Calculations on Zr3CTe (Pnma) with r2SCAN+rVV10 yield a density of 7.38 g/cm³, an energy above competing phases of 128 meV/atom, a cohesive energy of 6.43 eV/atom and a states at Fermi level of 0.29 per eV per atom. Calculations on GeSi2As3 (C2/m) with r2SCAN meta-GGA yield a formation energy of -0.10 eV/atom. Calculations on Sr3Sc4O9 (R3) (site: Sr1) with PBEsol, at the ground state's structure yield an estimated depth of Ce³⁺'s 5d level below the conduction band of 0.66 eV. With G0W0 with spin-orbit coupling, we obtain for Rb2InGe4As7 (Cm) a theoretical band gap of 1.10 eV. Calculations on a (102)-oriented Ba2Ag5Sn3 surface (P4mm) with r2SCAN+rVV10 yield a surface energy of 0.84 J/m2. Calculations on ZnInAsTe (Pca21) with the study of doping limits (r2SCAN, against HSE06's band edges) yield a p-type doping limit above the valence-band top of 0.06 eV and a n-type doping limit below the conduction-band bottom of -0.02 eV. With r2SCAN meta-GGA, we obtain for LiGa(PO4)F (P-1) a formation energy of -2.53 eV/atom. Calculations on the (214) surface of Cs4AuCl3 (P4/mmm) (slab: large) with the study of adsorption in HSE06 (starting from r2SCAN+rVV10's structures) yield an adsorption energy of CO by HSE06 of -0.09 eV. Calculations on a (10-14)-oriented La2ZnNiO6 surface (R-3) (no spin) with r2SCAN meta-GGA yield an ionization potential of 6.32 eV. Calculations on Sc2HfN3 (C2/m) with r2SCAN+rVV10 yield a bulk modulus of 238 GPa. With r2SCAN, against HSE06's band edges, we obtain for the Mg_i defect in Ca6Sn2O (Fm-3m) a defect's deepest level, from the nearer band edge of 0.07 eV. Calculations on a (201)-oriented Sr8CeZr7O24 surface (P-1) with r2SCAN meta-GGA yield a surface energy of 1.23 J/m2. Calculations on Pb5Ti5O14 (P1) with DFT (PBEsol) yield a volume of 13.0 Å³/atom. Calculations on a (100)-oriented Cu2ZrTe3 surface (C2/m) with DFT (PBEsol) yield a surface energy of 0.31 J/m2. With r2SCAN+rVV10, we obtain for La2C2Te (C2/c) a formation energy of -0.99 eV/atom. With r2SCAN+rVV10, we obtain for Sc2BiTe (R-3m) a formation energy of -1.09 eV/atom. With r2SCAN+rVV10, we obtain for MgGa2SiN4 (I-42m) a volume of 10.9 Å³/atom. With r2SCAN+rVV10, we obtain for La7Mo7O30 (R-3) a formation energy of -2.95 eV/atom. With HSE06 hybrid DFT, we obtain for ZnSnAsP (I212121) a theoretical band gap of 1.14 eV. With r2SCAN meta-GGA, we obtain for a (110)-oriented ordered LiBa0.5Sr0.5H3 surface (Fm-3m) (remark: may be polar) a surface energy of 1.53 J/m2. Calculations on ThGeO4 (thorium germanate) (I41/amd) with r2SCAN meta-GGA yield a depth of the self-trapped electron's level of 2.33 eV, an electron self-trapping energy of 0.36 eV and a self-trapping energy of an electron on a metal or metalloid of 0.36 eV. Calculations on Pt11CuGe24 (P2/m) with r2SCAN meta-GGA yield a density of 10.35 g/cm³, an energy above competing phases of 29 meV/atom, a cohesive energy of 4.71 eV/atom and a states at Fermi level of 0.32 per eV per atom. Calculations on Zr3WN6 (Cmc21) with r2SCAN meta-GGA yield a shear modulus of 81 GPa and a Young's modulus of 213 GPa. Calculations on interstitial H in GaTi3N2 (P63/mmc) with OFR2 yield a binding energy of one added H atom of -0.19 eV, a volume that one added H atom takes up of 0.2 Å³ and a change of the cell's net moment with one H atom added of 0.00 μB.